DFT results

| Crystal | Space group | Case | Method | Remark | Maximum zone-center phonon frequency (no LO-TO splitting) [1/cm] |
|---|---|---|---|---|---|
| TiW3CN3 | P3m1 | - | MACE-MPA-0 (machine-learned potential) | without LO-TO splitting | 591 |
| AlGa | R-3m | -0.5% biaxial strain in the (0001) plane | r2SCAN meta-GGA | doubtful: the k-mesh, or the interpolation on it, may be too coarse; without LO-TO splitting | 272 |
| rhombohedral AgIn4I5 | #166 | - | DFT (PBEsol) | without LO-TO splitting | 108 |
| tetragonal MgY3Ga2 | #123 | - | DFT (PBEsol) | without LO-TO splitting | 229 |
| rhombohedral Hf3Fe4In | #166 | - | rVV10 | without LO-TO splitting | 230 |
| rhombohedral Ca4As2ClI | #166 | - | PET-OMat-S+D3(BJ) (machine-learned potential) | without LO-TO splitting | 242 |
| monoclinic SbO2IF8 | #14 | at 2 GPa | r²SCAN+D3(BJ) | without LO-TO splitting | 851 |
| orthorhombic Ti3Ir2PdGaAl2 | #38 | - | PET-MAD-S 1.6 (machine-learned potential) | without LO-TO splitting | 356 |
| Sc5HfAg4 | P4/mmm | - | DFT (PBEsol) | without LO-TO splitting | 210 |
| cubic SrCu3Ge4O12 | #204 | - | DFT (PBEsol) | without LO-TO splitting | 665 |
| triclinic C17H10FN3O2 | #2 | at 3 GPa | PET-OMat-S+D3(BJ) (machine-learned potential) | without LO-TO splitting | 3260 |
| cubic Mg2ScNbO6 | #225 | - | SevenNet-l3i5 (machine-learned potential) | without LO-TO splitting | 896 |
| AgCuIn2Se4 | I-42m | - | MACE-MPA-0 (machine-learned potential) | without LO-TO splitting | 188 |
| TaRu2Al2Ge | I4/mmm | - | DFT (PBEsol) | without LO-TO splitting | 378 |
| tetragonal Nb5O2 | #139 | - | rVV10 | without LO-TO splitting | 406 |
| monoclinic Lu3S4 | #12 | - | PET-OMat-S (machine-learned potential) | without LO-TO splitting | 332 |
| IrCu7 | P4/mmm | - | PET-OMat-S (machine-learned potential) | without LO-TO splitting | 240 |
| RbLiRhF6 | P312 | - | DFT (PBEsol) | without LO-TO splitting | 596 |
| monoclinic Na2PdO3 | #12 | - | DFT (PBEsol) | without LO-TO splitting | 544 |
| orthorhombic InAl4P4As | #44 | - | SOGGA11 | without LO-TO splitting | 447 |
| potassium oxide (K2O) | - | nanosheet | WC | without LO-TO splitting | 293 |
| monoclinic LaHf5N4 | #12 | - | PET-OMat-S (machine-learned potential) | without LO-TO splitting | 575 |
| tetragonal MgSnTe2 | #129 | - | DFT (PBEsol) | without LO-TO splitting | 239 |
| trigonal La2CCl2 | #164 | - | rVV10 | without LO-TO splitting | 426 |
| Lu2C2N4O | C2/c | - | MACE-MPA-0 (machine-learned potential) | without LO-TO splitting | 2046 |
| tetragonal FeCo2InN | #123 | - | DFT (PBEsol) | without LO-TO splitting | 516 |
| monoclinic Pd2PtSn4 | #12 | - | MACE-MPA-0 (machine-learned potential) | without LO-TO splitting | 174 |
| tetragonal Sn2HgS3 | #139 | - | r²SCAN+rVV10 | without LO-TO splitting | 183 |
| tetragonal RhNi3Al4 | #123 | - | DFT (PBEsol) | without LO-TO splitting | 401 |
| ZnCN2 | R-3m | - | DFT (PBEsol) | without LO-TO splitting | 2073 |
| ZrV3O6 | R-3 | - | MACE-MPA-0 (machine-learned potential) | without LO-TO splitting | 647 |
| rhombohedral ZrNb2MoSi4 | #166 | - | PET-OMAD-S (machine-learned potential) | without LO-TO splitting | 386 |